Calculated properties

## LuO₄Ta(101) (space group I4₁/a), O-terminated, with Lu beneath
r2SCAN results
bulk CBM minus lowest unoccupied surface-state energy: 0.30 eV
isotropic part of the surface stress tensor (positive for tension): 2.6 N/m

## CaO₄Y₂(100) (space group Pnma), terminated by a half-occupied layer of Ca, with O, O, Y, YO, O, O, YO, Y, O, O, 2 Ca and O beneath
r2SCAN results
bulk CBM minus lowest unoccupied surface-state energy: 0.79 eV
isotropic part of the surface stress tensor (positive for tension): -0.4 N/m

## Na₂O₄Pd₃(013) (space group Immm), NaO-terminated, with Pd beneath
r2SCAN results
bulk CBM minus lowest unoccupied surface-state energy: 0.46 eV
isotropic part of the surface stress tensor (positive for tension): 0.8 N/m

## CoF₈Y₂(111) (space group C2/m), terminated by 2 F, with F beneath
r2SCAN+U results
bulk CBM minus lowest unoccupied surface-state energy: 0.13 eV
isotropic part of the surface stress tensor (positive for tension): 1.4 N/m